First-principles data

YZn3Ru2 (Cmmm) by HSE06 hybrid DFT -> bulk modulus K 128 GPa
WFe3Si2 (P4/mmm), +1.5% uniaxial strain along [100] by HSE12 -> lowest ω_opt(Γ) (< 0 if imaginary) 103.3 cm⁻¹
ordered Cs0.75Rb1.25Te (Pm) by PET-OMAD-S (machine-learned potential) -> volume 47.2 Å³ per atom
ordered MgS0.2Se0.8 (Immm), +2.4% uniaxial strain along [010] by DFT (PBEsol) -> E_strained − E_unstrained 3.677 meV per atom, uniaxial stress (tension positive) 2.443 GPa
Fe4Pd5 (I4/mmm) by rVV10 -> net magnetic moment μ 1.42 μB per atom
PbNb2O6 (C2/m) by DFT (PBEsol) -> speed of sound (shear waves, polycrystal) 2.677 km s⁻¹, θ_D from the mean sound velocity 363.7 K
Cs2NaIrCl6 (Fm-3m), +0.8% uniaxial strain along [110] by rev-vdW-DF2 -> computed minimum vertical band gap 1.378 eV
Be2GeSiP4 (I-4) by DFT-LDA -> computed minimum vertical band gap 1.140 eV